First-principles data

## free pair of neutral boron and thallium atoms, lowest potential curve found, separated-atom asymptote set to zero
scalar-relativistic ωB97M-V results
remark: not checked against measurements
pair interaction energy at an interatomic distance of 0.5 Å: 675.1 eV
pair interaction energy at an interatomic distance of 0.6 Å: 389.8 eV
pair interaction energy at an interatomic distance of 0.7 Å: 228.6 eV

## an isolated pair of neutral Ar and Ge atoms, lowest electronic state found, relative to the separate atoms
scalar-relativistic Hartree-Fock results
remark: not checked against measurements
pair interaction energy at an interatomic distance of 1.1 Å: 70.41 eV
pair interaction energy at an interatomic distance of 1.2 Å: 47.82 eV
pair interaction energy at an interatomic distance of 1.3 Å: 32.41 eV
pair interaction energy at an interatomic distance of 1.4 Å: 22.02 eV
pair interaction energy at an interatomic distance of 1.5 Å: 15.05 eV
pair interaction energy at an interatomic distance of 1.6 Å: 10.39 eV

## an isolated pair of neutral N and Tc atoms, lowest electronic state found, relative to the separate atoms
scalar-relativistic r²SCAN results
remark: not checked against measurements
pair interaction energy at an interatomic distance of 0.45 Å: 832.5 eV
pair interaction energy at an interatomic distance of 0.5 Å: 617.7 eV
pair interaction energy at an interatomic distance of 0.6 Å: 349.5 eV

## an isolated pair of neutral He and Os atoms, lowest electronic state found, relative to the separate atoms
scalar-relativistic LDA results
remark: not checked against measurements; lacks spin-orbit coupling, which matters here
pair interaction energy at an interatomic distance of 2 Å: 0.330 eV
pair interaction energy at an interatomic distance of 2.2 Å: 0.191 eV
pair interaction energy at an interatomic distance of 2.4 Å: 0.104 eV
pair interaction energy at an interatomic distance of 2.6 Å: 0.048 eV
pair interaction energy at an interatomic distance of 2.8 Å: 0.014 eV
pair interaction energy at an interatomic distance of 3 Å: -0.004 eV

## free pair of neutral chlorine and manganese atoms, lowest potential curve found, separated-atom asymptote set to zero
scalar-relativistic MP2 results
remark: not checked against measurements
pair interaction energy at an interatomic distance of 0.5 Å: 850.2 eV
pair interaction energy at an interatomic distance of 0.6 Å: 496.6 eV
pair interaction energy at an interatomic distance of 0.7 Å: 291.4 eV
pair interaction energy at an interatomic distance of 0.8 Å: 166.4 eV
pair interaction energy at an interatomic distance of 0.9 Å: 98.94 eV
pair interaction energy at an interatomic distance of 1 Å: 62.80 eV

## free pair of neutral chlorine and iridium atoms, lowest potential curve found, separated-atom asymptote set to zero
scalar-relativistic PBE0 results
remark: not checked against measurements
pair interaction energy at an interatomic distance of 0.7 Å: 584.7 eV
pair interaction energy at an interatomic distance of 0.8 Å: 352.7 eV
pair interaction energy at an interatomic distance of 0.9 Å: 213.7 eV

## an isolated pair of neutral O and In atoms, lowest electronic state found, relative to the separate atoms
scalar-relativistic PBE0 results
remark: not checked against measurements
pair interaction energy at an interatomic distance of 0.2 Å: 7379.0 eV
pair interaction energy at an interatomic distance of 0.25 Å: 4561.7 eV
pair interaction energy at an interatomic distance of 0.3 Å: 2983.2 eV
pair interaction energy at an interatomic distance of 0.35 Å: 2058.4 eV
pair interaction energy at an interatomic distance of 0.4 Å: 1481.0 eV
pair interaction energy at an interatomic distance of 0.45 Å: 1086.0 eV

## free pair of neutral silicon and technetium atoms, lowest potential curve found, separated-atom asymptote set to zero
scalar-relativistic MP2 results
remark: not checked against measurements
pair interaction energy at an interatomic distance of 0.5 Å: 1141.0 eV
pair interaction energy at an interatomic distance of 0.6 Å: 647.9 eV
pair interaction energy at an interatomic distance of 0.7 Å: 397.1 eV
pair interaction energy at an interatomic distance of 0.8 Å: 251.7 eV
pair interaction energy at an interatomic distance of 0.9 Å: 160.0 eV
pair interaction energy at an interatomic distance of 1 Å: 100.1 eV

## free pair of neutral boron and germanium atoms, lowest potential curve found, separated-atom asymptote set to zero
scalar-relativistic r²SCAN results
remark: not checked against measurements
pair interaction energy at an interatomic distance of 0.8 Å: 70.18 eV
pair interaction energy at an interatomic distance of 0.9 Å: 44.69 eV
pair interaction energy at an interatomic distance of 1 Å: 28.69 eV
pair interaction energy at an interatomic distance of 1.1 Å: 18.19 eV
pair interaction energy at an interatomic distance of 1.2 Å: 10.79 eV
pair interaction energy at an interatomic distance of 1.3 Å: 5.632 eV

## an isolated pair of neutral Hf and Ta atoms, lowest electronic state found, relative to the separate atoms
scalar-relativistic LDA results
remark: not checked against measurements; lacks spin-orbit coupling, which matters here
pair interaction energy at an interatomic distance of 1.1 Å: 149.8 eV
pair interaction energy at an interatomic distance of 1.2 Å: 90.16 eV
pair interaction energy at an interatomic distance of 1.3 Å: 53.82 eV
pair interaction energy at an interatomic distance of 1.4 Å: 30.93 eV
pair interaction energy at an interatomic distance of 1.5 Å: 16.73 eV
pair interaction energy at an interatomic distance of 1.6 Å: 8.070 eV

## free pair of neutral arsenic and palladium atoms, lowest potential curve found, separated-atom asymptote set to zero
scalar-relativistic PBE0 results
remark: not checked against measurements
pair interaction energy at an interatomic distance of 0.7 Å: 704.9 eV
pair interaction energy at an interatomic distance of 0.8 Å: 434.1 eV
pair interaction energy at an interatomic distance of 0.9 Å: 272.6 eV
pair interaction energy at an interatomic distance of 1 Å: 169.9 eV
pair interaction energy at an interatomic distance of 1.1 Å: 104.0 eV
pair interaction energy at an interatomic distance of 1.2 Å: 63.58 eV

## free pair of neutral chlorine and zinc atoms, lowest potential curve found, separated-atom asymptote set to zero
scalar-relativistic r²SCAN results
remark: not checked against measurements
pair interaction energy at an interatomic distance of 0.5 Å: 989.2 eV
pair interaction energy at an interatomic distance of 0.6 Å: 542.0 eV
pair interaction energy at an interatomic distance of 0.7 Å: 300.7 eV
pair interaction energy at an interatomic distance of 0.8 Å: 176.4 eV
pair interaction energy at an interatomic distance of 0.9 Å: 109.1 eV
pair interaction energy at an interatomic distance of 1 Å: 69.77 eV

## free pair of neutral zirconium and osmium atoms, lowest potential curve found, separated-atom asymptote set to zero
scalar-relativistic CCSD(T) results
remark: not checked against measurements
pair interaction energy at an interatomic distance of 0.7 Å: 1059.5 eV
pair interaction energy at an interatomic distance of 0.9 Å: 373.6 eV
pair interaction energy at an interatomic distance of 1 Å: 223.0 eV

## free pair of neutral titanium and lanthanum atoms, lowest potential curve found, separated-atom asymptote set to zero
scalar-relativistic PBE0 results
remark: not checked against measurements
pair interaction energy at an interatomic distance of 1.3 Å: 43.63 eV
pair interaction energy at an interatomic distance of 1.4 Å: 27.82 eV
pair interaction energy at an interatomic distance of 1.5 Å: 17.32 eV
pair interaction energy at an interatomic distance of 1.6 Å: 10.18 eV
pair interaction energy at an interatomic distance of 1.8 Å: 2.298 eV
pair interaction energy at an interatomic distance of 2 Å: -0.610 eV

## free pair of neutral xenon and cesium atoms, lowest potential curve found, separated-atom asymptote set to zero
scalar-relativistic CCSD(T) results
remark: not checked against measurements
pair interaction energy at an interatomic distance of 0.9 Å: 550.2 eV
pair interaction energy at an interatomic distance of 1 Å: 368.2 eV
pair interaction energy at an interatomic distance of 1.1 Å: 255.7 eV
pair interaction energy at an interatomic distance of 1.2 Å: 182.7 eV
pair interaction energy at an interatomic distance of 1.3 Å: 133.2 eV
pair interaction energy at an interatomic distance of 1.4 Å: 98.16 eV

## an isolated pair of neutral Cl and Au atoms, lowest electronic state found, relative to the separate atoms
scalar-relativistic Hartree-Fock results
remark: not checked against measurements
pair interaction energy at an interatomic distance of 0.7 Å: 628.1 eV
pair interaction energy at an interatomic distance of 0.8 Å: 377.0 eV
pair interaction energy at an interatomic distance of 0.9 Å: 228.8 eV
pair interaction energy at an interatomic distance of 1 Å: 142.0 eV
pair interaction energy at an interatomic distance of 1.1 Å: 90.01 eV
pair interaction energy at an interatomic distance of 1.2 Å: 57.78 eV

## free pair of neutral sulfur and gold atoms, lowest potential curve found, separated-atom asymptote set to zero
scalar-relativistic ωB97M-V results
remark: not checked against measurements
pair interaction energy at an interatomic distance of 1.3 Å: 31.73 eV
pair interaction energy at an interatomic distance of 1.4 Å: 18.96 eV
pair interaction energy at an interatomic distance of 1.5 Å: 10.66 eV
pair interaction energy at an interatomic distance of 1.6 Å: 5.290 eV
pair interaction energy at an interatomic distance of 1.8 Å: -0.242 eV
pair interaction energy at an interatomic distance of 2 Å: -2.172 eV

## free pair of neutral sodium and manganese atoms, lowest potential curve found, separated-atom asymptote set to zero
scalar-relativistic MP2 results
remark: not checked against measurements; less sure, as one determinant describes the pair poorly
pair interaction energy at an interatomic distance of 1.6 Å: 6.554 eV
pair interaction energy at an interatomic distance of 1.8 Å: 4.055 eV

## free pair of neutral boron and iodine atoms, lowest potential curve found, separated-atom asymptote set to zero
scalar-relativistic PBE0 results
remark: not checked against measurements; the basis may hold a barely bound electron too tightly
pair interaction energy at an interatomic distance of 0.15 Å: 8750.1 eV

## free pair of neutral sulfur and indium atoms, lowest potential curve found, separated-atom asymptote set to zero
scalar-relativistic MP2 results
remark: not checked against measurements; the basis may hold a barely bound electron too tightly
pair interaction energy at an interatomic distance of 0.45 Å: 1938.5 eV

## an isolated pair of neutral Sr and Ta atoms, lowest electronic state found, relative to the separate atoms
scalar-relativistic PBE0 results
remark: not checked against measurements
pair interaction energy at an interatomic distance of 0.8 Å: 575.6 eV
pair interaction energy at an interatomic distance of 0.9 Å: 357.0 eV
pair interaction energy at an interatomic distance of 1 Å: 225.4 eV

## free pair of neutral strontium and tellurium atoms, lowest potential curve found, separated-atom asymptote set to zero
scalar-relativistic r²SCAN results
remark: not checked against measurements
pair interaction energy at an interatomic distance of 2.2 Å: 0.279 eV
pair interaction energy at an interatomic distance of 2.4 Å: -1.935 eV
pair interaction energy at an interatomic distance of 2.6 Å: -2.863 eV

## an isolated pair of neutral Na and Nb atoms, lowest electronic state found, relative to the separate atoms
scalar-relativistic PBE0 results
remark: not checked against measurements
pair interaction energy at an interatomic distance of 0.2 Å: 8526.4 eV
pair interaction energy at an interatomic distance of 0.25 Å: 5295.9 eV
pair interaction energy at an interatomic distance of 0.3 Å: 3449.0 eV
pair interaction energy at an interatomic distance of 0.35 Å: 2356.1 eV
pair interaction energy at an interatomic distance of 0.4 Å: 1680.5 eV
pair interaction energy at an interatomic distance of 0.45 Å: 1237.9 eV

## an isolated pair of neutral C and Ni atoms, lowest electronic state found, relative to the separate atoms
scalar-relativistic MP2 results
remark: not checked against measurements
pair interaction energy at an interatomic distance of 0.8 Å: 49.87 eV
pair interaction energy at an interatomic distance of 0.9 Å: 26.49 eV

## isolated neutral V–V atom pair, lowest potential curve found, separated-atom asymptote set to zero
scalar-relativistic ωB97M-V results
remark: not checked against measurements
pair interaction energy at an interatomic distance of 1.1 Å: 28.61 eV
pair interaction energy at an interatomic distance of 1.2 Å: 15.05 eV
pair interaction energy at an interatomic distance of 1.3 Å: 7.240 eV
pair interaction energy at an interatomic distance of 1.4 Å: 2.853 eV
pair interaction energy at an interatomic distance of 1.5 Å: 0.849 eV
pair interaction energy at an interatomic distance of 1.6 Å: 0.019 eV

## free pair of neutral germanium and cesium atoms, lowest potential curve found, separated-atom asymptote set to zero
scalar-relativistic MP2 results
remark: not checked against measurements
pair interaction energy at an interatomic distance of 1.3 Å: 64.11 eV
pair interaction energy at an interatomic distance of 1.4 Å: 44.44 eV
pair interaction energy at an interatomic distance of 1.5 Å: 30.81 eV
pair interaction energy at an interatomic distance of 1.6 Å: 21.34 eV
pair interaction energy at an interatomic distance of 1.8 Å: 10.17 eV
pair interaction energy at an interatomic distance of 2 Å: 4.725 eV

## free pair of neutral sulfur and technetium atoms, lowest potential curve found, separated-atom asymptote set to zero
scalar-relativistic CCSD(T) results
remark: not checked against measurements
pair interaction energy at an interatomic distance of 0.7 Å: 447.0 eV
pair interaction energy at an interatomic distance of 0.8 Å: 279.8 eV
pair interaction energy at an interatomic distance of 0.9 Å: 173.8 eV
pair interaction energy at an interatomic distance of 1 Å: 106.4 eV
pair interaction energy at an interatomic distance of 1.1 Å: 65.75 eV
pair interaction energy at an interatomic distance of 1.2 Å: 40.54 eV

## free pair of neutral barium and osmium atoms, lowest potential curve found, separated-atom asymptote set to zero
scalar-relativistic CCSD(T) results
remark: not checked against measurements; lacks spin-orbit coupling, which matters here
pair interaction energy at an interatomic distance of 1.2 Å: 130.5 eV
pair interaction energy at an interatomic distance of 1.3 Å: 81.68 eV
pair interaction energy at an interatomic distance of 1.4 Å: 50.65 eV
pair interaction energy at an interatomic distance of 1.5 Å: 30.76 eV
pair interaction energy at an interatomic distance of 1.6 Å: 18.01 eV
pair interaction energy at an interatomic distance of 1.8 Å: 4.893 eV

## free pair of neutral cobalt and bromine atoms, lowest potential curve found, separated-atom asymptote set to zero
scalar-relativistic LDA results
remark: not checked against measurements
pair interaction energy at an interatomic distance of 0.25 Å: 9695.8 eV
pair interaction energy at an interatomic distance of 0.3 Å: 6388.7 eV
pair interaction energy at an interatomic distance of 0.35 Å: 4268.7 eV
pair interaction energy at an interatomic distance of 0.4 Å: 2904.7 eV
pair interaction energy at an interatomic distance of 0.45 Å: 2055.3 eV
pair interaction energy at an interatomic distance of 0.5 Å: 1502.4 eV

## free pair of neutral sulfur and bromine atoms, lowest potential curve found, separated-atom asymptote set to zero
scalar-relativistic r²SCAN results
remark: not checked against measurements
pair interaction energy at an interatomic distance of 0.2 Å: 10457.6 eV
pair interaction energy at an interatomic distance of 0.25 Å: 6433.6 eV
pair interaction energy at an interatomic distance of 0.3 Å: 4173.7 eV
pair interaction energy at an interatomic distance of 0.35 Å: 2852.8 eV
pair interaction energy at an interatomic distance of 0.4 Å: 2043.8 eV
pair interaction energy at an interatomic distance of 0.45 Å: 1512.8 eV

## free pair of neutral nickel and yttrium atoms, lowest potential curve found, separated-atom asymptote set to zero
scalar-relativistic PBE0 results
remark: not checked against measurements
pair interaction energy at an interatomic distance of 2 Å: -1.824 eV

## an isolated pair of neutral O and Ar atoms, lowest electronic state found, relative to the separate atoms
scalar-relativistic LDA results
remark: not checked against measurements
pair interaction energy at an interatomic distance of 0.8 Å: 71.24 eV
pair interaction energy at an interatomic distance of 0.9 Å: 39.15 eV
pair interaction energy at an interatomic distance of 1 Å: 21.29 eV
pair interaction energy at an interatomic distance of 1.1 Å: 11.37 eV
pair interaction energy at an interatomic distance of 1.2 Å: 5.920 eV
pair interaction energy at an interatomic distance of 1.3 Å: 2.975 eV